crystal	system	functional	remark	result
Si-terminated IrSi(011) slab with Hf substituted at one Si site 4.5 Å below the surface	unit cell with b < a < c	rev-vdW-DF2	this method missed its lab check on pure metals; a whole plane shifted sideways, so it may depend on the slab's size	ΔE_sub (Hf from Hf(s), Si to Si(s)) 0.25 eV
β-silicon nitride	Oᵢ-Oᵢ pair, charge -1, spin 1/2, about C1 symmetry, nucleus: O with 2 Si at 1.64 to 1.69 Å, part of the defect, 2.24 Å from the atom with the most spin	PBEsol on HSE06 geometries	-	isotropic hyperfine interaction with the oxygen-17 nucleus -25.1 MHz; axial component of the ¹⁷O hyperfine tensor, (A∥ − A_iso)/2 -17.1 MHz; ¹⁷O quadrupolar coupling constant CQ -3.78 MHz; N↑ − N↓ in the atom's Voronoi cell 0.100 electrons
free-standing TiO₂ in the rutile structure (P42/mnm, (100) slab, thickness = 2 cation layers)	nothing adsorbed on either face	r2SCAN on r2SCAN+rVV10 geometries	not checked against measurements; the film left that phase as it relaxed, and what it became depends on the search; these methods wrongly put other TiO2 phases below rutile	total energy minus that of the bulk rutile (P42/mnm) phase 687.2 meV per cation
CH₃CH₂C(O)CHCHCHCH* + O* -> CH₃CH₂C(O)CHCHCHC* + OH* on Ru (0001)	-	r2SCAN+rVV10//rev-vdW-DF2	not checked against measurements	reaction energy at infinite separation of the adsorbed species 0.43 eV
reaction TiF₃(OH)⁺(g) → TiF₃⁺(g) + OH(g)	-	ωB97M-V//ωB97X-D3(BJ)	not checked against measurements	energy of dissociation at 0 K 1.84 eV
rutile-type TiO₂–SnO₂ superlattice with (100) interfaces	space group P2, 3 then 3 cation planes repeated, stress-free, crystal axes of the rutile prototype	GGA-PBEsol	not checked against measurements	unit cell parameter a 4.696 Å; unit-cell dimension b 4.677 Å; c 3.095 Å; volume per formula unit 33.98 Å3; greatest deviation of any interaxial angle from 90° 0.2 °
α-quartz silica	vanadium dopant on a Si site, charge 0, spin 1/2, about C2 symmetry, nucleus: Si with 4 O at 1.61 to 1.62 Å, 3.14 Å from the atom with the most spin, mean of 2 alike	DD-PBE0 on HSE06 geometries	the isotropic part lacks core polarization	isotropic ²⁹Si hyperfine parameter A_iso -12.2 MHz; anisotropic ²⁹Si hyperfine constant b (A∥ = a + 2b) -1.23 MHz
lone Ru atom adsorbed on H-covered Ge(100)-2×1 (two H per dimer, one on each Ge atom)	reactive adsorption included	GGA-PBEsol	the same calculation in r2SCAN+rVV10 missed its lab check; it reacts with the surface, and a lower structure may well be missing	binding energy relative to the free atom (positive = bound) 5.63 eV